First-principles data

crystal  space group  system  theory  remark  mean transverse strain [%]
ZrO2  P42/nmc  +1.2% uniaxial strain along [001]  GGA-PBEsol  -  -0.129
4H-CSi  -  +0.8% [1-100] uniaxial strain  GGA-PBEsol  -  -0.119
ReS8TiW2  P3m1, trigonal  -1% [11-20] uniaxial strain  PBE+D3(BJ)  -  0.217
InN2Sc  R-3m, rhombohedral  +3% [0001] uniaxial strain  GGA-PBE  -  -0.519
CdMn2Te3  P3m1, trigonal  +2% [0001] uniaxial strain  GGA-PBE  -  -0.679
MnPt  P4/mmm, tetragonal  +3% [001] uniaxial strain  GGA-PBEsol  doubtful: the run may have ended in a false, metastable or unconverged electronic or spin state  -1.034
ZrNiCu  P-62m  -0.75% uniaxial strain along [1-100]  GGA-PBE  -  0.315
CIn2NTi4  P-3m1, trigonal  -1.5% [11-20] uniaxial strain  GGA-PBEsol  -  0.330
scheelite O4SrW  I4_1/a, tetragonal  +2.4% [001] uniaxial strain  GGA-PBEsol  -  -0.546
Fe5Co4Pt2Ni3  P4mm  +3% uniaxial strain along [001]  GGA-PBE  -  -1.267
CoFeMn2Ti2V2  P4mm, tetragonal  -2% [001] uniaxial strain  GGA-PBEsol  -  0.499
Li2NbO6Ta  R-3, rhombohedral  +3% [11-20] uniaxial strain  GGA-PBE  -  -0.597